wurtzite aluminium nitride (space group P6₃mc, #186), lithium incorporated on the aluminum sublattice, charge -1, spin 1/2, about C3v symmetry, nucleus: Li with 4 N at 1.95 to 2.37 Å, part of the defect, 2.37 Å from the atom with the most spin by PBEsol on HSE06 geometries → contact hyperfine coupling to the lithium-7 nucleus 2.30 MHz, anisotropic ⁷Li hyperfine constant b (A∥ = a + 2b) 1.61 MHz, ⁷Li quadrupole coupling constant (QCC) -0.35 MHz, ∫(ρ↑ − ρ↓) dV over the atom's Voronoi cell 0.019 electrons